{"formula": "tetragonal HfMo2VO8", "sg": "P-4m2", "xc": "LAK", "density of states within about 0.4 eV of the Fermi level [states/eV per atom]": 0.416, "spin polarisation near the Fermi level [%]": 31.28, "largest spin moment on one atom [μB]": 1.779}
{"formula": "Fe3CoPt8", "sg": "P2/m", "case": "on the lattice of Fe3CoNi8", "xc": "LDA", "remark": "doubtful", "density of states within about 0.4 eV of the Fermi level [states/eV per atom]": 1.167, "spin polarisation near the Fermi level [%]": 3.32, "largest spin moment on one atom [μB]": 1.107}